DFT results

Within DFT-r2SCAN, an O atom (neighbours Ga at 1.86 Å (which has 4 O), Ga at 1.95 Å (5 O), Ga at 2.15 Å (5 O); 2.62 Å from the defect) at an O vacancy with one H 3.0 Å away (charge 0; as H on metal; the missing O was bonded to 3 Ga; the metals nearest to the vacant site are Ga at 1.2 Å, Ga at 1.8 Å, Ga at 2.5 Å, Ga at 3.1 Å and Ga at 3.2 Å) in amorphous Ga2O3 (remark: a learned potential made the glass; this form is never the stable one in HSE06) is found to have a s-orbital spin population in the atom's PAW sphere of 0.006 electrons and a p-electron spin moment of the atom within its PAW sphere of 0.073 electrons.
Within LAK on r2SCAN geometries, an In atom (neighbours O at 2.03, 2.08, 2.09 and 2.13 Å; nearest metal Zn at 3.26 Å; 5.42 Å from the defect) at an O vacancy holding one H (charge 0; as H on metal; the missing O was bonded to 2 In, 1 Ga and 1 Zn; nearest metals In at 1.9 Å, In at 2.5 Å, Zn at 2.6 Å, Ga at 2.9 Å and Zn at 3.4 Å) in low-density amorphous structure of InGaZnO4 at 4.75 grams per cubic centimetre (remark: a learned potential made the glass; it may ionize in a larger cell; this form is never the stable one in HSE06) is found to have a s-orbital spin population in the atom's PAW sphere of 0.005 electrons, a p-electron spin moment of the atom within its PAW sphere of 0.001 electrons and a d-orbital spin population in the atom's PAW sphere of 0.000 electrons.